Within ωB97M(2)//PBE0-D3(BJ), the gas-phase reaction Y(NH2)3 → Y(NH2)2 + NH2 (remark: not checked against measurements) is found to have a bond dissociation enthalpy (BDE) at 298 K of 402.1 kJ/mol.
Within PBE0-D3(BJ), the gas-phase reaction Ge(OEt)2 → Ge(OEt) + OEt (remark: not checked against measurements) is found to have a bond dissociation enthalpy (BDE) at 298 K of 366.7 kJ/mol and a ΔS_rxn at 298 K and 1 bar of 192 J/(mol K).